Compound; Space group; Functional; Remark; Bulk modulus B [GPa]
RbK2NbO4; I-42m, tetragonal; SevenNet-l3i5 (machine-learned potential); -; 33
NbFeNiGa; I-4m2, tetragonal; PBEsol; -; 216
Ag2CuInS4; I-4, tetragonal; PET-OMAD-S (machine-learned potential); -; 72
ditantalum pentoxide; C2/m, monoclinic; r2SCAN; doubtful: it relaxed to a cell whose proportions differ from the given one's by over 8%; 69
ordered Sr0.5Ca0.5PtAl3; Amm2, orthorhombic; PBEsol; -; 82
Cd8MgSnS2Te4Se4; P2/m, monoclinic; PET-OMat-S (machine-learned potential); -; 45
In2Ga3As3Sb2; Imm2; PET-OMat-S+D3(BJ) (machine-learned potential); -; 54
Pd7Au; Fm-3m; SevenNet-0 (machine-learned potential); -; 166
Fe3Pt4Ni2; C2/m, monoclinic; PBEsol; -; 235
HgZn2S2Se; R3m, rhombohedral; Stillinger-Weber (force field); -; 77
Ag3PS3; R3c, rhombohedral; MACE-MPA-0 (machine-learned potential); doubtful: it relaxed to a cell whose proportions differ from the given one's by over 8%; 32
RhSbS3; P21/m, monoclinic; rVV10; -; 43